otherwise H-passivated diamond(001)-2×1, reaction SiH2(g) → SiH2* (addition to dangling bonds; the Si atom bridges the two sites) at the two atoms of one dimer (bare C and bare C), 1.01 nm² surface cell | RPBE//r2SCAN+rVV10 (remark: not checked against measurements; a structure isn't fully relaxed) | overall reaction energy, from the separated reactants to the product -3.19 eV
second transition state in the aqueous cleavage of the Si-O bond of Si(OH)3-OH by F⁻, 1 further explicit water, etchant at 1 mol/L, associative path; at this point: Si-O breaks and H transfer | ωB97M-V/SMD//B3LYP-D4 | Wiberg bond index of the Si–O bond to the leaving group 0.16 | partial charge on the central Si from IAO population analysis 1.96 e | q_IAO(leaving O) -1.00 e